## gaseous IrCp(CO)(PH3), name: carbonyl(cyclopentadienyl)(phosphine)iridium
G0W0@ωB97X-D3(BJ)//ωB97X-D3(BJ) results
remark: not checked against measurements
binding energy of occupied level 19 (counted from the highest, with levels of like energy grouped): 21.5 eV
binding energy of occupied level 20 (counted from the highest, with levels of like energy grouped): 22.8 eV
binding energy of occupied level 21 (counted from the highest, with levels of like energy grouped): 27.3 eV
binding energy of occupied level 22 (counted from the highest, with levels of like energy grouped): 33.1 eV